CuAu-ordered copper indium disulfide (space group P-4m2), Ag-on-Cu substitution, 12.5% Ag by HSE06 => calculated maximum gap around the Fermi energy 1.178 eV, calculated electronic gap between occupied and empty levels 1.178 eV; vs observed: undoped CuInS2 (I-42d): band gap 1.53 eV (bulk)
Sr2MnSi2O7 (space group P-421m), neutral Cu interstitial, 48-atom cell by HSE06 => calculated maximum gap around the Fermi energy 2.096 eV, calculated electronic gap between occupied and empty levels 2.096 eV, total spin magnetic moment of the cell 19 μ_B, largest atomic spin magnetic moment 4.251 μ_B
monoclinic CoLaC<sub>2</sub> (space group Cc), Ni-on-Co substitution, 1 in 8 by r²SCAN => lattice constant a 5.466 angstrom, b 5.467 angstrom, cell parameter along the c axis 7.418 angstrom, average distance from the dopant site to its 4 nearest neighbors 2.025 angstrom, ΔV<sub>atom</sub>/V<sub>atom</sub> 0.245 %
trigonal Co<sub>2</sub>Cu<sub>2</sub>In<sub>3</sub>Sb<sub>3</sub> (space group P3m1), (11-20)-oriented surface, 8.3 Å film by GGA-PBEsol => work function 4.45 eV
tetragonal Ga<sub>2</sub>Ni<sub>9</sub>Mo (space group P4/mmm), neutral vacancy on the Mo sublattice, 48-atom cell, from the pure elements by BEEF-vdW (remark: doubtful: it includes the strain energy of another functional's geometry) => energy of formation 1.21 eV
triclinic ordered BeGeP<sub>0.5</sub>SbAs<sub>0.5</sub> (space group P1) by r²SCAN => calculated E<sub>gap</sub> 0.39 eV
tetragonal ordered Ta<sub>0.875</sub>Nb<sub>0.125</sub> (space group I4/mmm), (100)-oriented surface, 9.3 Å film by r2SCAN+SOC (remark: doubtful: it includes the strain energy of another functional's geometry) => surface energy σ 2.53 J/m²
rhombohedral Pd<sub>3</sub>Se<sub>8</sub> (space group R-3), Ni-on-Pd substitution, 1 in 9 by HSE03 => density of states within about 0.4 eV of the Fermi energy 0.483 states/eV per atom
orthorhombic strontium tin oxide (space group C222<sub>1</sub>), neutral vacancy on the O sublattice (site 3 of 4), 40-atom cell by r²SCAN => average outward displacement of the defect's nearest neighbors -0.186 angstrom, largest atomic shift in the host crystal 1.086 angstrom
CdAt2 (space group R-3m), sheet, 4 layers by rVV10 => electron affinity 4.66 eV
hexagonal AlAgY (space group P-62m) by r2SCAN+SOC (remark: doubtful: it includes the strain energy of another functional's geometry) => E<sub>f</sub> -0.46 eV/atom
monoclinic ordered Zn<sub>0.4</sub>Hg<sub>0.6</sub>Se<sub>0.2</sub>Te<sub>0.8</sub> (space group C2) by MS1 (remark: doubtful: it includes the strain energy of another functional's geometry) => E<sub>f</sub> -0.33 eV/atom
hexagonal Sn<sub>3</sub>TiSr (space group P6<sub>3</sub>/mmc), (11-20)-oriented surface, 6.9 Å film by r²SCAN => work function 4.20 eV
In2Te5(II) (space group C2/c), sheet, 3 layers by HSE06+D3(BJ) => calculated E<sub>gap</sub> 1.36 eV
hexagonal ordered W<sub>0.75</sub>Mo<sub>0.25</sub>SeTe (space group P-6m2), neutral Mo on the W site (next to 3 Se and 3 Te), 48-atom cell by r2SCAN+rVV10 => calculated maximum gap around the Fermi energy 0.569 eV, calculated electronic gap between occupied and empty levels 0.569 eV
PdAsO4 (space group I41md) by HSE06 (remark: doubtful: it includes the strain energy of another functional's geometry) => E<sub>f</sub> -0.65 eV/atom
monoclinic ordered In<sub>0.5</sub>Ga<sub>0.5</sub>P<sub>0.75</sub>As<sub>0.25</sub> (space group Pm), Pb-on-In substitution (site 1 of 4), 1 in 8 by HSE06 => calculated maximum gap around the Fermi energy 0.256 eV, calculated electronic gap between occupied and empty levels 0.000 eV
trigonal PtTiHfS<sub>6</sub> (space group P3m1) by r2SCAN+D3(BJ) => calculated maximum gap around the Fermi energy 0.435 eV, calculated electronic gap between occupied and empty levels 0.435 eV
monoclinic AlVO<sub>3</sub> (space group P2<sub>1</sub>/m), (100)-oriented surface, 9.8 Å film by GGA-PBEsol (remark: not the ground state) => surface energy σ 1.41 J/m²
orthorhombic ordered Ge<sub>1.5</sub>Si<sub>1.5</sub>C (space group Pmm2), neutral vacancy on the Si sublattice (site 1 of 3), 32-atom cell, from the pure elements by TM (remark: doubtful: it includes the strain energy of another functional's geometry) => energy of formation 0.30 eV
monoclinic Mo<sub>2</sub>Nb<sub>6</sub>Ta (space group C2/m), (100)-oriented surface, 9.7 Å film by r²SCAN => mean nearest-neighbor separation 2.706 angstrom, extent of the slab's atomic coordinates along the surface normal 8.179 angstrom, minimum atomic pair distance r<sub>min</sub> 2.615 angstrom
BaPd2Cu3 (space group P6/mmm), neutral Cu vacancy, 36-atom cell by GGA-PBEsol => density of states within about 0.4 eV of the Fermi energy 0.324 states/eV per atom
orthorhombic Ca<sub>2</sub>C<sub>3</sub> (space group Pnnm) by r²SCAN => E<sub>f</sub> -0.32 eV/atom
rhombohedral AuNiPd<sub>2</sub> (space group R-3m), (11-20)-oriented surface, 5.5 Å film by r2SCAN+rVV10 => density of states within about 0.2 eV of the Fermi energy 0.644 states/eV per atom, spin polarization P close to the Fermi level -48.28 %, largest atomic spin magnetic moment 1.194 μ_B